DFT results

At the HSE level, near-interface oxygen vacancy in a-Hf₀.₅Zr₀.₅O₂/a-SiO₂ (d = 0.3 Å from interface 1 into a-Hf₀.₅Zr₀.₅O₂, first shell 1 Si / 1 Zr) (remark: one site in one model; a metastable level; this method missed its lab check) shows a thermodynamic transition level ε(+1/0) relative to the valence band maximum of amorphous Hf₀.₅Zr₀.₅O₂ of 2.43 eV, a trap depth below the conduction band of amorphous Hf₀.₅Zr₀.₅O₂, +1/0 transition of 2.87 eV, a thermodynamic transition level ε(+1/0) relative to the valence band maximum of amorphous SiO₂ of 3.21 eV and a trap depth below the conduction band of amorphous SiO₂, +1/0 transition of 4.26 eV.
According to RPBE on r2SCAN geometries, the recoil ejection of Cl from the surface of initially bare Ru(0001), then modified (added Cl: 5.3 per nm²) (kick along the outward normal to the Cl atom, which has 3 Cl-Ru bonds to the surface and is outermost, 0.76 nm² cell at 0 K) (remark: the same calculation in r2SCAN missed its lab check on differences between elements' cohesive energies) has an energy required to fully detach neutral Cl without re-optimisation of any atomic positions of 3.39 eV.
At the r2SCAN + defect scattering theory level, Cu on Sc's site in Al3Sc [Pm-3m] (remark: not checked against measurements) shows a dilute-limit defect resistivity per at.% of 17.7 μΩ cm per at.%.
According to r2SCAN+rVV10, monoclinic ZrO₂ of space group P21/c doped with Gd (3.12% of cation sites) and Ga (3.12% of cation sites), compensated by vacancies on 1.56% of O sites (zero pressure, one Zr₃₀GdGaO₆₃ SQS) (remark: not checked against measurements) has a Hill-averaged bulk modulus of 162 GPa and a VRH shear modulus of 85 GPa.